According to r²SCAN, KB5C (space group I4/mmm) has a G of 132.8 GPa and an elastic modulus of 310 GPa.

According to r²SCAN, orthorhombic LiV3Zn2B4 (space group No. 47) has a G of 122 GPa and an elastic modulus of 278 GPa.

At the PBE level, hexagonal WCrB (space group No. 189) shows a G of 194 GPa and an elastic modulus of 484 GPa.

At the r²SCAN level, trigonal LiCaAlF6 (lithium calcium aluminium fluoride) (space group No. 163) shows a G of 39 GPa and an elastic modulus of 100 GPa. In experiments on it, the Young's modulus is 96 GPa (trigonal, 300 K).